V_O plus 2 N replacing 2 neighboring O, near the a-La₂O₃/a-SiO₂ heterointerface, 0.5 Å into the a-La₂O₃ from interface 1 by hybrid DFT (HSE06) (remark: one site in one model; a metastable level; this method missed its lab check) => thermodynamic charge-state transition energy (+1/0) measured from the valence band top of amorphous La₂O₃ 0.90 eV
V_O near the a-La₂O₃/a-HfO₂ interface, 0.5 Å into the a-HfO₂ from interface 1 by TASK (remark: one site in one model; a lower structure may be missing; the same calculation in HSE06 missed its lab check) => thermodynamic charge-state transition energy (+2/+1) measured from the valence band top of amorphous La₂O₃ 3.18 eV